Simulation summary

* OH-terminated SiO2(101) (α-cristobalite, single silanols, 4.9 OH nm⁻²), etch step (*O)3Sn(OH) + HCl(g) → (*O)3SnCl + H2O(g) (HCl replacing OH; Sn in place of the reacting Si atom), in-plane cell area of 1.63 nm²: HSE06-D3(BJ)//r²SCAN+rVV10 calculated thin-slab bandgap (before the etch step, surface states included) 6.24 eV, HOMO level of the slab before the etch step (E_vac = 0) -9.16 eV, slab conduction band minimum (CBM) including surface states, relative to vacuum, before reaction -2.92 eV, calculated electronic gap of the thin product slab (surface states included, no gas-phase products present) 6.14 eV, vacuum-aligned highest occupied level of the product slab, free of gaseous products -9.02 eV, vacuum-referenced energy of the slab's lowest unoccupied state after reaction and desorption of any volatile product -2.88 eV
* Si(100)-(2×1), with one Cl on each dimer atom, etch step (*O)(*Si)(*SiCl)SiCl + HCl(g) → (*Si)(*SiCl)SiCl2···*OH (HCl adding across the Si-O back bond; O inserted in one of its back bonds), 1.18 nm² cell: HSE06-D3(BJ)//r²SCAN+rVV10 (remark: its k-points omit Γ, so the gap may be too wide) calculated thin-slab bandgap (before the etch step, surface states included) 2.16 eV, HOMO level of the slab before the etch step (E_vac = 0) -6.61 eV, slab conduction band minimum (CBM) including surface states, relative to vacuum, before reaction -4.45 eV, calculated HOMO–LUMO gap of the thin slab at the transition state, including surface states 2.11 eV, calculated energy gap E_g of the thin slab with its surface states after reaction, before product desorption 2.06 eV
* β-Si3N4(0001) with 6.0 NH2 and 6.0 NH per nm², reaction N-H* + SiH3(NMe2) → N-SiH3* + HNMe2 (first ligand exchange), 1.50 nm² cell: HSE06-D3(BJ)//r²SCAN+rVV10 calculated electronic gap of the thin slab model with its surface states prior to the reaction step 4.14 eV, E_HOMO (slab, vs. vacuum, before reaction) -4.86 eV, lowest unoccupied orbital energy of the unreacted slab on the vacuum scale -0.72 eV, calculated HOMO–LUMO gap of the thin slab at the TS (including surface states) 4.25 eV, calculated final-state band gap E_g of the thin slab (with surface states, without any gas-phase product) 4.34 eV, vacuum-aligned highest occupied eigenvalue of the slab in the final state without any gas-phase product -5.15 eV